At the PBEsol+SOC level, ZrV4Mo3 intermetallic [P4/mmm, no. 123] shows a DOS near E_F (about ±0.2 eV) of 1.260 states/eV per atom.
According to WC, AgAl [P42/mmc] has a DOS near E_F (about ±0.2 eV) of 0.310 states/eV per atom.
According to r2SCAN, Sr2Au3Pb intermetallic [R-3m, no. 166] has a DOS near E_F (about ±0.2 eV) of 0.424 states/eV per atom.
According to LDA, TiW2NbSi4 (titanium tungsten niobium silicide) [Pmm2, no. 25] has a DOS near E_F (about ±0.2 eV) of 0.490 states/eV per atom.
At the PBEsol level, SrAg3Si2 [P6/mmm] shows a DOS near E_F (about ±0.2 eV) of 0.469 states/eV per atom, an orientationally averaged unscreened plasma frequency of 5.396 eV, an ω_p (basal plane) of 5.072 eV, a Drude plasma energy ħω_p along the c axis of 5.992 eV, a direction-averaged resistivity scaling figure of merit (ρ_0λ) of 12.09 10⁻¹⁶ Ω m² and an ab-plane ρ × λ of 12.50 10⁻¹⁶ Ω m².
At the revTPSS level, TiNb3 intermetallic [P4/mmm, no. 123] shows a DOS near E_F (about ±0.2 eV) of 1.647 states/eV per atom and an average Fermi velocity of 4.030 10⁵ m/s.
According to PBEsol, InAl5 intermetallic [Pmmm, no. 47] (remark: doubtful) has a DOS near E_F (about ±0.2 eV) of 0.387 states/eV per atom.
At the HSE06 level, Al3InN2Sb2 [Cm, no. 8] shows a DOS near E_F (about ±0.2 eV) of 0.111 states/eV per atom.
At the r2SCAN-L level, iron monotelluride [P6_3/mmc, no. 194] (on the lattice of PdTe) shows a DOS near E_F (about ±0.2 eV) of 1.943 states/eV per atom, an average Fermi velocity of 1.719 10⁵ m/s, a spin polarization P close to the Fermi level of -66.98 % and a largest local spin magnetic moment μ_spin of 2.891 Bohr magnetons. In experiments on unstrained FeTe (P4/nmm), the ordered moment is 2 μB (for Fe, approximate value, slight excess Fe, neutron diffraction).
At the HSE06 level, YScSn intermetallic [P4/nmm, no. 129] shows a DOS near E_F (about ±0.2 eV) of 0.488 states/eV per atom, an isotropic shear modulus μ (Hill approximation) of 48.11 GPa, a VRH-averaged elastic modulus E of 117.2 GPa, a C11 of 114.8 GPa, a C12 of 54.02 GPa and a C13 of 31.18 GPa.
At the HISS level, MgNb2Ni3 intermetallic [P4/mmm, no. 123] (on the lattice of MgNb2Ir3) shows a DOS near E_F (about ±0.2 eV) of 0.793 states/eV per atom.
According to rev-vdW-DF2, ScZr2MgN (scandium zirconium magnesium nitride) [P4/mmm, no. 123] has a DOS near E_F (about ±0.2 eV) of 0.486 states/eV per atom.